Computed values

GFN1-xTB (tight binding) run on hexagonal SiC (silicon carbide) [P6₃/mmc, No. 194] finished: energy difference ΔE with respect to the R3m phase = 851.0 meV atom⁻¹